Q: What does r²SCAN give for CdCs3H5 in No. 140?
A: The formation energy is -0.3 eV per atom.

Task: estimate the r²SCAN result for Ga3Sn in No. 139.
Answer: formation energy 0.2 eV per atom